First-principles data

When ScGa2AlO6 (space group R3) is calculated with PBE, the energy of mixing from Sc3AlO6 and Ga3AlO6 in the R3 structure is 12.58 meV/atom and the hole mass (harmonic mean over directions) is 2.173 m_e.